Computed values

TiRh2 in Pnma, (100) surface, 10.5 Å film
functional: PBEsol
surface energy: 2.75 J/m²

YIrSi3 in I4mm, As replacing Si (5-fold site), on 1 of 15 sublattice sites
functional: HSE06
substitution energy: 0.13 eV